With rVV10, we obtain for a sheet of ZrS2 (R-3m) (3 layers) a cleavage energy Ecl of 0.37 J/m2. Calculations on a sheet of AuInTe2 (Pccm) (1 layer) with HSE06+D3 yield a cleavage energy Ecl of 0.23 J/m2. Calculations on a sheet of MnGeCl4 (C2/m) (1 layer) with DFT (LDA) yield a cleavage energy Ecl of 0.22 J/m2. With r2SCAN+rVV10, we obtain for a 2D form of rhombohedral Bi2PbS4 (R-3m) (1 ML) a cleavage energy Ecl of 0.28 J/m2. Calculations on a 2D form of rhombohedral Zr2HfS3Se3 (R3) (2L) with PET-OMAD-S+D3(BJ) (machine-learned potential) yield a cleavage energy Ecl of 0.74 J/m2. Calculations on a 2D form of monoclinic CoPS3 (C2/m) (1 ML) with r2SCAN+rVV10 yield a cleavage energy Ecl of 0.32 J/m2. Calculations on a 2D form of orthorhombic GaInSe2 (Pmma) (1 ML) with HSE06+D3 yield a cleavage energy Ecl of 0.18 J/m2. Calculations on a 2D form of orthorhombic NbSe5 (Cmcm) (1 ML) with r2SCAN+D3(BJ) yield a cleavage energy Ecl of 0.32 J/m2.